First-principles data

Kr (krypton) (R-3m, #166), P = 8 GPa
functional: SevenNet-l3i5+D3(BJ) (machine-learned potential)
ΔH relative to FCC: -1.620 meV/atom